Computed values

PBEsol predicts that a film with its surfaces parallel to the (101̄0) planes of InSc₂ (about 9 Å thick, with yttrium in place of the outermost scandium) has a mean distance to the nearest neighbour of 2.956 Å, a height between the outermost atoms of 7.697 Å and a distance from a replaced site to the nearest atom of the rest of the film of 3.072 Å.